Crystal; Case; Functional; Remark; Segregation energy from the ninth atomic layer to the top atomic layer (a covered site) (negative if favourable) [eV]; Segregation energy from the ninth atomic layer to the top atomic layer (a threefold site next to one anion) (negative if favourable) [eV]; Segregation energy from the ninth atomic layer to the third atomic layer (negative if favourable) [eV]; Segregation energy from the ninth atomic layer to the fifth atomic layer (negative if favourable) [eV]; Segregation energy from the ninth atomic layer to the seventh atomic layer (negative if favourable) [eV]
InP(001)-(2×2), H-covered; neutral As atom on P's site, 1 H atom per dimer, A_cell = 1.39 nm²; RPBE//r2SCAN+rVV10; r2SCAN+rVV10 missed its lab check; 0.19; -0.21; -0.14; -0.01; -0.03